Simulation summary

Within Meep, on r2SCAN with the gap of HSE06, BaMo2O4(PO4)2 (space group P2_1/c) is found to have a zone efficiency of a planar lens at 633 nm of 22.7 %.

ReAlGe (space group P4/nmm) was studied in Meep, on r2SCAN+rVV10 with the gap of HSE06, where its zone efficiency of a planar lens at 633 nm equals 16.4 %.

Mg2Cd2Te3Se (space group P-4m2) was studied in Meep, on r2SCAN+rVV10 with the gap of HSE06, where its zone efficiency of a planar lens at 633 nm equals 66.8 %.

Ba2HfTiO6 (space group Fm-3m) was studied in Meep, on r2SCAN with the gap of HSE06, where its zone efficiency of a planar lens at 633 nm equals 36.9 %.

Ti3Sn7O20 (space group Cmmm) was studied in Meep, on r2SCAN with the gap of HSE06, where its zone efficiency of a planar lens at 633 nm equals 31.5 %.

Ag2HgGeTe4 (space group I-4) (gap: HSE06, wavelength: 633, pitch: 285, height: 316) was studied in an index that was given by hand (remark: with an index that was given by hand), where its zone efficiency of a planar lens at 633 nm equals 10.6 %, its Re(ñ) of the film at 633 nm equals 3.35 and its extinction coefficient k of the film at 633 nm equals 0.75.

rock-salt ZnO (space group Fm-3m) was studied in Meep, on r2SCAN with the gap of HSE06, where its zone efficiency of a planar lens at 633 nm equals 32.4 %.

MgHfN2 (space group R-3m) was studied in Meep, on r2SCAN with the gap of HSE06, where its zone efficiency of a planar lens at 633 nm equals 69.3 %.

Ba3Mo2O9 (space group R-3c) was studied in Meep, on r2SCAN with the gap of HSE06, where its zone efficiency of a planar lens at 633 nm equals 35.7 %.

Within Meep, on r2SCAN with the gap of HSE06, Sr3CaTi4O12 (space group C2) is found to have a zone efficiency of a planar lens at 633 nm of 44.2 %.

Within Meep, on r2SCAN+rVV10 with the gap of HSE06, BiAlTeO6 (space group P312) is found to have a zone efficiency of a planar lens at 633 nm of 31.6 %.

Within Meep, on r2SCAN with the gap of HSE06, MgZnO2 (space group P3m1) is found to have a zone efficiency of a planar lens at 633 nm of 16.4 %.

Ti4SnO10 (space group P-1) was studied in Meep, on r2SCAN with the gap of HSE06, where its zone efficiency of a planar lens at 633 nm equals 51.1 %.

Within Meep, on r2SCAN with the gap of HSE06, tin disulfide (SnS2) (space group Fdd2) is found to have a zone efficiency of a planar lens at 633 nm of 47.8 %.

lithium hexatitanate (Li2Ti6O13) (space group C2/m) was studied in Meep, on r2SCAN with the gap of HSE06, where its zone efficiency of a planar lens at 633 nm equals 33.3 %.

Within Meep, on r2SCAN with the gap of HSE06, CaMo5O8 (space group P2_1/c) is found to have a zone efficiency of a planar lens at 633 nm of 10.1 %.

Within Meep, on r2SCAN with the gap of HSE06, lanthanum dititanate (La2Ti2O7) (space group Cmc2_1) is found to have a zone efficiency of a planar lens at 633 nm of 39.4 %.

Within Meep, on r2SCAN+rVV10 with the gap of HSE06, AlGeSe (space group R-3m) is found to have a zone efficiency of a planar lens at 633 nm of 53.2 %.

Within an index that was given by hand, BiGeTe3 (space group P-31m) (gap: HSE06, wavelength: 633, pitch: 285, height: 316) (remark: with an index that was given by hand) is found to have a zone efficiency of a planar lens at 633 nm of 10.2 %, a Re(ñ) of the film at 633 nm of 4.20 and an extinction coefficient k of the film at 633 nm of 1.08.

Within Meep, on r2SCAN with the gap of HSE06, Ag2Ta4O11 (space group R-3c) is found to have a zone efficiency of a planar lens at 633 nm of 42.2 %.

Within Meep, on r2SCAN with the gap of HSE06, AlGeO3 (space group P-31m) is found to have a zone efficiency of a planar lens at 633 nm of 16.4 %.

BaCaTi2O6 (space group P4/mmm) was studied in Meep, on r2SCAN with the gap of HSE06, where its zone efficiency of a planar lens at 633 nm equals 47.3 %.

Within Meep, on r2SCAN with the gap of HSE06, TiSn4O10 (space group P-1) is found to have a zone efficiency of a planar lens at 633 nm of 29.5 %.